Calculated properties

Formula, System, Functional, Remark, Hafnium 4f7/2 core-electron binding energy shift (ΔCEBE) from the same level in the substrate [eV]
hydroxylated monoclinic HfO2(001) surface (7.6 bridging OH/nm²), surface Hf atom (bonded to 7 O; 1.5 Å below the surface's top heavy atom; one of 4 alike), PBEsol ΔSCF on r²SCAN+rVV10 geometries, "its lab check passed, but had no case like this; less sure for a transition metal in a compound", 0.15